DFT results

Compound, Space group, Method, Result
orthorhombic MoPd6Pt, "Amm2, No. 38", r2SCAN, magnetisation 0.035 T; spin polarisation at Fermi level 12 %
SrAu4Al2, I4/mmm, r2SCAN, width of hyperbolic range 0.00 eV; mean interband ε2 from 800 to 2500 nm 42
orthorhombic ordered Na0.75Li0.25At, "Cmmm, No. 65", r²SCAN shifted to the HSE06 gap with spin–orbit coupling, refractive index at long wavelengths 2.07; electronic permittivity 4.28; refractive index at 589 nm 2.20; birefringence at long wavelengths 0.001; birefringence at 589 nm 0.001; onset of direct absorption at 1 per μm 2.58 eV
C15 LaPt2, "Fd-3m, No. 227", r2SCAN, nearest neighbours (Pt–Pt) 2.77 Å; nearest neighbours (La–Pt) 3.24 Å